Calculations on an O atom (bonded to 2 Ga and 1 Zn; to 2 Ga and 2 Zn without the defect; 3.77 Å from the defect) at interstitial H (charge -1; as H on metal; nearest metals Zn at 1.8 Å, In at 1.9 Å, Ga at 2.9 Å, Zn at 2.9 Å and In at 3.1 Å) in amorphous In-Ga-Zn-O (In:Ga:Zn = 1:4:1) with r2SCAN (remark: such values missed their lab check; a learned potential made the glass; usually not the lowest form at this charge) yield a ¹⁷O QCC (C_Q) of 5.07 MHz and a quadrupole asymmetry parameter η of 0.13.
Calculations on Zn2 cluster on Co(0001) (lowest-energy structure lying parallel to the surface) with RPBE yield a shortest intracluster Zn–Zn distance of 2.83 Å, a min. distance to a surface cobalt atom of 2.48 Å, a Q_Bader of the cluster of 0.26 e, a ms of the cluster (Hirshfeld, net) of 0.0 μB and an energy to detach the cluster from the support with its shape held frozen (positive if bound) of 1.93 eV.
With r2SCAN, we obtain for an O atom (bonded to 4 In; 3.91 Å from the defect) at an O vacancy holding two H (charge 0; as two H on metals; the missing O was bonded to 3 In; nearest metals In at 1.8 Å, In at 2.2 Å, In at 2.3 Å, In at 3.1 Å and In at 3.3 Å) in amorphous oxide of In and Zn in the atomic ratio 5:1 (remark: such values missed their lab check; a learned potential made the glass; includes a lasting rearrangement of the glass) a ¹⁷O QCC (C_Q) of 2.71 MHz and a quadrupole asymmetry parameter η of 0.69.
Calculations on the band of the O-H stretch of OH bonded to Hf (the 3rd highest in wavenumber of 3 such; one mode per cell) at the reacting site before the step Hf-O-H* + Hf(NMe2)4 → Hf-O-Hf(NMe2)3* + HNMe2 (earlier: HfCl4 binds at O-H and loses Cl as HCl, then H2O replaces the grafted group's Cl with OH, releasing HCl (three times)) on α-cristobalite SiO2(101) with 4.9 single silanols per nm² (1.6 nm² cell) with r2SCAN+rVV10 (remark: such values missed their lab check in r2SCAN+rVV10) yield a harmonic vibrational frequency of 3807 cm^-1, a ν_anh (Morse estimate) of 3623 cm^-1 and a harmonic frequency ω of the deuterated analog (D for H) of 2771 cm^-1.
Calculations on the gas-phase dissociative ionization e⁻ + CoCp(NCMe) → CoCp + MeCN⁺ + 2 e⁻ (NCMe: acetonitrile) with B2GP-PLYP-D3(BJ)//ωB97X-D3(BJ) (remark: not checked against measurements; a ground state's spin is unsure; spin-contaminated) yield a 0 K thermochemical limit for the reaction of 12.99 eV.
Calculations on the reaction SiCl4* → SiCl3* + Cl* on Si-terminated NiSi2(111) precovered with 8.7 Cl per nm² (1.15 nm² cell) with harmonic transition-state theory on r2SCAN+rVV10//rev-vdW-DF2 (remark: the same calculation in rev-vdW-DF2 missed its lab check on clean surfaces' barriers; the surface itself rearranges; the barrier may be too high, as the path starts above the reactants' lowest state; the layer rearranges into a higher form than its reference, and a lower one may exist; the barrier may be too low, as DFT didn't follow the whole path; may be too fast, as any rise to the separated fragments isn't counted) yield a log10 k_fwd (s⁻¹) at 200 °C of -22.7, a log10 k_fwd (s⁻¹) at 300 °C of -16.5 and a log10 k_fwd (s⁻¹) at 400 °C of -12.1.
With r2SCAN+rVV10 on rescaled r2SCAN geometries, we obtain for an interstitial S atom in orthorhombic TiSi [Pnma] (at 1 bar S2, assuming no compound formation) (remark: not checked against measurements) a log10 of the sulfur solubility (atoms per host atom) at 100 °C of -36.3, a log10 of the sulfur solubility (atoms per host atom) at 400 °C of -22.5 and a log10 of the sulfur solubility (atoms per host atom) at 800 °C of -16.1.
Calculations on an O atom (bonded to 1 In, 2 Ga and 1 Zn; to 1 In, 1 Ga and 2 Zn without the defect; 2.65 Å from the defect) at an O vacancy holding one H (charge -1; as H on metal; the missing O was bonded to 2 In and 1 Zn; nearest metals In at 1.5 Å, In at 1.8 Å, Zn at 2.1 Å, Ga at 3.3 Å and Zn at 3.5 Å) in a-InGaZnO4 (low density, 5.24 g/cc) with r2SCAN (remark: not checked against measurements; a learned potential made the glass; it may ionize in a larger cell; metals trap two of the electrons, and in HSE06 such forms are almost never as stable as charge +1; without the cell's charged background, about 0.2 eV higher per unit of positive charge; with the core hole its sign may differ) yield a ΔEB(O 1s, initial state) with respect to the pristine-film O average of -0.46 eV and an initial-state O 1s core-level binding energy shift relative to the same atom in the defect-free structure of -0.01 eV.
Calculations on P on Si's site with added H near the interface of HfO2/SiO2 on Si(001) (2.1 Å deep in Si, interface 1, top SiO2/Si(001) interface) with HSE06 (remark: one site in one model) yield a net spin magnetic moment in charge state +1 of 1 μB and a largest Hirshfeld atomic magnetic moment, on Si, in charge state +1 of 0.34 μB.
Calculations on a freestanding 1.06 nm (100) film of cubic TiN [Fm-3m] (5 atomic layers thick, top surface covered by an ordered hydrogen overlayer at 5.6 atoms nm⁻², T = 300 K, current ∥ [011]) with r2SCAN (remark: not checked against measurements; the adsorbed layer is unstable against desorbing as molecules) yield a ballistic-limit G/W (chemical potential shift Δμ = -0.2 eV) of 13.3 G₀/nm, a ballistic-limit G/W (chemical potential shift Δμ = -0.1 eV) of 14.4 G₀/nm, a ballistic-limit G/W (chemical potential shift Δμ = +0.1 eV) of 16.4 G₀/nm and a ballistic-limit G/W (chemical potential shift Δμ = +0.2 eV) of 17.0 G₀/nm.
Calculations on the reaction chd* → cyclo[CH2CHCHCHCHCH]* + H* on Ir(111) precovered with 1.9 (Cp) per nm² (1.61 nm² cell, chd: 1,3-cyclohexadiene) with harmonic transition-state theory on rev-vdW-DF2 (remark: this method missed its lab check on clean surfaces' barriers; the layer has a lower arrangement that the search missed; any barrier to entering the layer is left out; may be too fast, as any rise to the separated fragments isn't counted) yield a common logarithm of the reaction probability per surface collision from the gas phase at 300 °C, layer blocking not included of 0.0.
Calculations on an ordered monolayer of the carboxylic acid C12H22O2 (R-COOH → RCOO* + ½ H2, R = undec-10-enyl) on pristine (111) facet of Al (1-molecule cell, 3.63 molecules/nm²) with BEEF-vdW on rev-vdW-DF2 geometries (remark: this kind of calculation missed its lab check; such changes were mostly too negative; a thicker slab binds a little more weakly) yield a change in work function after coating (Δφ) of -1.23 eV.
Calculations on a Ga atom (bonded to 4 O; 3.72 Å from the defect) at an O vacancy holding one H (charge -1; as H on metal; the missing O was bonded to 1 In, 1 Ga and 2 Zn; nearest metals Ga at 1.8 Å, Zn at 2.1 Å, In at 2.4 Å, Zn at 2.7 Å and Ga at 3.2 Å) in amorphous In-Ga-Zn-O (In:Ga:Zn = 3:2:1) with LAK on r2SCAN geometries (remark: such values missed their lab check; a learned potential made the glass; it may ionize in a larger cell; metals trap two of the electrons, and in HSE06 such forms are almost never as stable as charge +1) yield a ⁷¹Ga quadrupolar coupling constant C_Q of 14.3 MHz.
Calculations on a surface Al atom (bonded to H and 3 N; 0.1 Å above the adsorbate-free surface's top heavy atom) beside reacted GeH4 (split into GeH3 (on N) and H (on Al)) on clean AlN(10-10) slab (surface concentration Γ = 1.08 nm⁻²) with r2SCAN on r2SCAN+rVV10 geometries (remark: other products may be lower) yield a ground-state q_Bader(Al) of 2.36 e and an Al Bader charge (core-hole state, incl. hole charge) of 2.54 e.
Calculations on an O atom (bonded to 3 In and 1 Zn at 2.09 to 2.32 Å) in amorphous In-Ga-Zn-O (In:Ga:Zn = 2:1:3) (quenched structure 6, no defects) with r2SCAN with semicore states (remark: such values missed their lab check; a learned potential made the glass) yield a ¹⁷O QCC (C_Q) of -2.69 MHz.
Calculations on a single additional Ta atom in orthorhombic RhSi [Pnma] (having replaced one Rh by kick-out, that Rh pushed off its site) with r2SCAN yield a partial charge on tantalum from Bader analysis of 1.32 e, a μ(Ta) of 0 μB, a relaxation volume of 26.3 Å3, a shortest tantalum-rhodium distance of 2.46 Å and a shortest tantalum-silicon distance of 2.53 Å.